First-principles data

DFT (PBEsol) gives TaTi2Mo3 (I4/mmm, tetragonal) a V/N of 15.7 Å3/atom.

r2SCAN+rVV10 gives Ni2Se3 (R-3m, rhombohedral) a V/N of 17.4 Å3/atom.

hybrid DFT (HSE06) gives Ca2MnZnO2SeS (P3m1, trigonal) a theoretical band gap E_g of 2.18 eV.

rVV10 predicts that CsSbTe2 (R3m, rhombohedral) ([0001]–[11-20] shear strain: +3.6%) has a theoretical E_g (direct) of 1.129 eV.

DFT (LDA) predicts that HfMnAu6 (C2/m, monoclinic) has a net magnetic moment μ of 0.54 μB per atom.

DFT (r2SCAN) predicts that Ga6AlPSb6 (Imm2, orthorhombic) (biaxially strained by -3% in the (001) plane) has a theoretical band gap E_g of 0.56 eV.

WC gives Ti2W2Cu3 (P3m1, trigonal) a density of states within about 0.2 eV of the Fermi energy of 0.816 states/eV per atom.

DFT (PBEsol) predicts that CoNi12Au3 (P4/mmm, tetragonal) (constrained to the CoNi12Cu3 lattice) has a compression modulus of 346 GPa.

r2SCAN+rVV10 predicts that HfNbSeTe3 (Pm, monoclinic) has a compression modulus of 32 GPa.

EV93 predicts that SrMnZnP (P4/nmm, tetragonal) has a density of states within about 0.2 eV of the Fermi energy of 0.565 states/eV per atom, a spin polarisation of the electronic states near the Fermi level of -14.46 % and a highest spin moment of any atom of 1.794 μ_B.

hybrid DFT (HSE06) predicts that SrNi2Sn2 (I4/mmm, tetragonal) has a V/N of 21.6 Å3/atom.

MACE-MPA-0 (machine-learned potential) predicts that MgLi2SnS4 (I-42m, tetragonal) has a compression modulus of 37 GPa.

DFT (LDA) predicts that Sc2VAsO8 (I-4, tetragonal) (under uniaxial strain of +2% in the [001] direction) (remark: doubtful) has a direction-averaged hole mass m_h (harmonic mean) of 2.528 m_0.

DFT (r2SCAN) predicts that Zn3CdHgSeTe4 (Pm) (+3% uniaxial strain along [010], other dimensions held) has an E_strained − E_unstrained of 5.824 meV/atom and a uniaxial stress σ (positive in tension) of 2.127 GPa.

PET-MAD-S 1.6+D3(BJ) (machine-learned potential) predicts that Ga3Al5As8 (Cm) (+1.5% uniaxial strain along [001]) has a V/N of 22.7 Å3/atom.

DFT (LDA) gives AsSO (I4/mmm, tetragonal) (remark: without LO-TO splitting) a maximum zone-center phonon frequency (no LO-TO splitting) of 515 cm-1.

BEEF-vdW gives Fe5Pt4Mn (P4/mmm) a theoretical band gap E_g of 0.00 eV.

PBEsol+DMFT gives VNiCoGa (F-43m, cubic) (constrained to the VIrCoGa lattice) a maximum long-time d-shell magnetic moment in the paramagnetic phase of 0.637 μ_B, a largest unscreened (instantaneous) d-shell local moment of 1.968 μ_B and a quasiparticle mass enhancement of 1.851.

GFN1-xTB (tight binding) predicts that α-Sn (Fd-3m) (+4.5% shear strain between [001] and [110]) has an E_strained − E_unstrained of 6.268 meV/atom and a shearing stress (τ) of 1.223 GPa.

PET-OMAD-S (machine-learned potential) predicts that Ba2Ag4InGe3 (P-4m2, tetragonal) (constrained to the Ba2Ag4InSn3 lattice) has a c44 of 20.44 GPa, a Poisson's ratio from the Hill-averaged bulk and shear moduli of 0.294, a polycrystalline longitudinal elastic wave velocity v_l of 2.890 km/s, a S-wave velocity of the polycrystalline material of 1.562 km/s and a θ_D from elastic constants of 175.8 K.

DFT (r2SCAN) gives Sn2Si4C3Ge3 (Pmm2, orthorhombic) a density of states within about 0.4 eV of the Fermi energy of 0.040 states/eV per atom.

MEAM (force field) predicts that CrMn3Ni2 (Amm2, orthorhombic) (biaxially strained by +2.4% in the (001) plane) has a V/N of 12.2 Å3/atom.

DFT (PBEsol) gives SrCaPb (Pnma) (remark: doubtful: the gap is so narrow that the bands may be inverted) a direction-averaged hole mass m_h (harmonic mean) of 0.202 m_0.

DD-RSH-CAM gives Ba2BiBr (R-3m, rhombohedral) a theoretical E_g (direct) of 1.734 eV.